Calculated properties

wurtzite GaN (P63mc), As on N's site next to B on Ga's site, charge +1, spin 1/2, about Cs symmetry, nucleus: N with 4 Ga at 1.93 to 1.96 Å, 3.38 Å from the atom with the most spin, mean of 2 alike
functional: PBEsol on HSE06 geometries
isotropic part of the nitrogen-14 hyperfine tensor: 3.13 MHz
¹⁴N dipolar HFCC A_dip (A∥ = A_iso + 2A_dip): 1.97 MHz
¹⁴N nuclear quadrupole coupling constant: 0.37 MHz
site spin magnetisation (Voronoi-cell integration): 0.039 electrons

aluminum nitride, Re replacing Al (Re_Al), charge +3, spin 1/2, about Cs symmetry, nucleus: N with 1 Re at 1.89 Å and 3 Al at 2.01 to 2.02 Å, 1.89 Å from the atom with the most spin
functional: r2SCAN on HSE06 geometries
remark: in a test radical the isotropic part was over 25% off the all-electron value
isotropic part of the nitrogen-14 hyperfine tensor: 2.15 MHz
¹⁴N dipolar HFCC A_dip (A∥ = A_iso + 2A_dip): 4.63 MHz